Task: estimate the r²SCAN result for the (110) face of Ti-Fe-Ir compound Ti3FeIr2 in P4/mmm (8.2 Å thick layer) (remark: doubtful).
Answer: mean nearest-neighbour (NN) spacing 2.566 angstrom, slab thickness between the outermost nuclei 6.888 angstrom and separation of the closest pair of atoms 2.491 angstrom

Task: estimate the r²SCAN result for the (100) face of Ni-Al compound Ni5Al3 in Pbam (7.4 Å thick layer).
Answer: mean nearest-neighbour (NN) spacing 2.369 angstrom, slab thickness between the outermost nuclei 6.468 angstrom and separation of the closest pair of atoms 2.345 angstrom

Task: estimate the r²SCAN result for the (110) surface of MoRu2Si in P4/mmm (4.0 Å film).
Answer: mean nearest-neighbour (NN) spacing 2.494 angstrom, slab thickness between the outermost nuclei 2.203 angstrom and separation of the closest pair of atoms 2.479 angstrom

Task: estimate the HSE06 result for the (010) surface of Ba2CN2Br2 in C2/m (9.2 Å film).
Answer: mean nearest-neighbour (NN) spacing 2.208 angstrom, slab thickness between the outermost nuclei 7.515 angstrom and separation of the closest pair of atoms 1.226 angstrom

Q: What does r²SCAN give for the MgCu2SiS4 (100) surface in I-42m (5.4 Å thick layer)?
A: The mean nearest-neighbour (NN) spacing is 2.165 angstrom, the slab thickness between the outermost nuclei is 5.297 angstrom and the separation of the closest pair of atoms is 2.060 angstrom.

Task: estimate the r²SCAN result for the In2CrTeO8 (010) surface in Cmmm (6.9 Å thick layer).
Answer: mean nearest-neighbour (NN) spacing 1.955 angstrom, slab thickness between the outermost nuclei 6.173 angstrom and separation of the closest pair of atoms 1.881 angstrom

Task: estimate the PBEsol result for a (100) slab of Co-Pt-Ni-Al compound Co2PtNi3Al6 (thickness ≈ 12 Å, indexed as {102} in the underlying tetragonal cell, Ru substituted for the outermost Co).
Answer: mean nearest-neighbour (NN) spacing 2.464 angstrom, thickness between the outermost atoms 10.69 angstrom and substituent–host NN distance in the slab 2.453 angstrom

Task: estimate the PBEsol result for the KNaSmNbO5 (100) surface in P4/nmm (5.6 Å thick layer).
Answer: mean nearest-neighbour (NN) spacing 2.076 angstrom, slab thickness between the outermost nuclei 4.609 angstrom and separation of the closest pair of atoms 1.833 angstrom